Computed values

WC run on B3 aluminum phosphide finished: bulk modulus B = 84 GPa; vs experiment: bulk modulus 95 GPa
SevenNet-l3i5 (machine-learned potential) run on Mg2TeSe in P4/mmm, 1 + 1 superlattice finished: bulk modulus B = 54 GPa
SevenNet-0 (machine-learned potential) run on AgAuYTlO4 in P3m1, 1 + 1 superlattice finished: bulk modulus B = 93 GPa
PET-OMAD-S (machine-learned potential) run on ZrTiNbN3 in P3m1 finished: bulk modulus B = 265 GPa